DFT results

wurtzite BeO by r2SCAN → lowest zone-centre optic mode frequency (negative when imaginary) 338.3 cm-1, average κL at 300 K 353.9 W m-1 K-1, lattice thermal conductivity κ⊥ (normal to c) at 300 K 356.1 W m-1 K-1, c-axis phonon thermal conductivity κph at T = 300 K 349.6 W m-1 K-1, Tr(κL)/3 at 300 K with zero isotopic mass variance 362.1 W m-1 K-1 [expt.: thermal conductivity 272 W/(m K) (300 K, 99.5% BeO), thermal conductivity 370 W/(m K) (bromellite, in the basal plane), thermal conductivity 2.1 W/(cm K) (density 2.8 g/cm3)]